Simulation summary

K4AuI2Cl (space group Imma) by WC (remark: doubtful: it includes the strain energy of another functional's geometry) → energy relative to the P-1 order -6.904 meV/atom
ordered SnS1.5Se0.5 (space group C2/m, no. 12) by rev-vdW-DF2 → energy relative to the P-1 order -0.597 meV/atom